Computed values

compound & symmetry & case & functional & result \\
\hline
HfS$_{8}$Sn$_{2}$Zr & I$\bar{4}$m2 & Hf$_{Sn}^{0}$ center (site 1 of 2), 24-atom cell, from the pure elements & HSE & E$_{f}$ -2.76 eV \\
Mn$_{2}$S$_{4}$Ti(010) surface & Cm & 4.8 Å film & DFT-LDA & magnetic moment 0.50 μ_B/atom \\